Simulation summary

When a MgB2(10-10) [P6/mmm]/Y2SiO5(20-1) [C2/c] stack is calculated with r2SCAN+rVV10, the shortest distance across is 1.46 Å and the interface dipole is 1.75 eV.
We ran r2SCAN+rVV10 with HSE06 band edges on a CdCN2(01-12) [R-3m]/Si(100) [Fd-3m] heterostructure and found that its valence offset (film less substrate) is -1.73 eV and its conduction offset (film less substrate) is 0.75 eV.
When β-Al0.5Ga1.5O3/β-Al0.75Ga1.25O3 on β-Al0.75Ga1.25O3(010) is calculated with a dielectric-dependent hybrid with spin–orbit coupling, the electron barrier from the first layer into the second is 0.298 eV, the calculated first layer's gap is 5.624 eV and the calculated second layer's gap is 5.973 eV.
We ran dielectric-dependent PBE0 on amorphous Zn0.9Ga0.1O1.05 on 4H-SiC (remark: a learned potential made the glass) and found that its calculated insulator gap is 2.984 eV.
We ran r2SCAN+rVV10 with HSE06 band edges on PtSn(10-10) [P63/mmc] deposited on SrMoO4(001) [I41/a] (remark: this method failed a lab check: a barrier's change between two metals on one substrate) and found that its electron barrier is 0.76 eV and its hole barrier is 4.42 eV.
We ran DFT-r2SCAN on a CaMg2/CdS(0001) Schottky junction and found that its interface energy is -2.39 J/m².
We ran DFT-r2SCAN on RhSb on β-Ga2O3(100) and found that its interface energy is 1.41 J/m².
We ran r2SCAN+rVV10 with HSE06 band edges on a BaSrTi2O6(110) [I4mm] [perovskite (100)]/Sb2Se3(100) [Pnma] heterostructure and found that its valence offset (film less substrate) is -1.47 eV and its conduction offset (film less substrate) is 0.49 eV.
We ran r2SCAN+rVV10 on a TiAl(110) [P4/mmm]/ZnIn2Se4(100) [I-4] stack (remark: this method failed a lab check: work of separation) and found that its work of separation is 1.50 J/m².
We ran r2SCAN+rVV10 on a Zr(0001) contact to 1L-WSe2 and found that its unrelaxed work of separation is 1.985 J/m², its spacing is 2.036 Å, its work function of the contact is 4.323 eV and its change of vacuum level on adding the sheet is -0.285 eV.
When a NiAs(10-10) [P63/mmc]/AlInAs2(100) [P-4m2] [zincblende (110)] stack is calculated with r2SCAN+rVV10, the shortest distance across is 2.41 Å and the interface dipole is 0.42 eV.
When Cu(001) on PtSi(210) (MnP structure) is calculated with r2SCAN+rVV10, the work of separation is 2.85 J/m², the work of adhesion (at most twice the metal's surface energy) is 2.85 J/m², the contact angle is 66 degrees and the spacing is 1.51 Å.
We ran DFT-r2SCAN on a Ti3Ru/a-HfO2 stack (remark: a learned potential made the glass; this method failed a lab check: effective work function on HfO₂) and found that its effective work function is 3.606 eV.
When a Zr2Si/H-terminated diamond(110) Schottky junction is calculated with DFT-r2SCAN, the interface energy is 1.24 J/m².
When a MgAg/α-Ga2O3(0001) Schottky junction is calculated with r2SCAN with HSE06 band edges (remark: this method failed its lab check), the electron barrier is -0.01 eV and the hole barrier is 4.64 eV.
We ran r2SCAN+rVV10 on an AgInO2(01-12) [R-3m]/La2SiO5(010) [P21/c] stack and found that its work of separation is 1.25 J/m², its shortest distance across is 2.22 Å and its interface dipole is 1.03 eV.